formula; space group; functional; maximum absolute local magnetic moment on Ni (atomic-sphere integration) [Bohr magnetons]
inverse spinel Ga2NiO4; Imma; HSE06; 1.70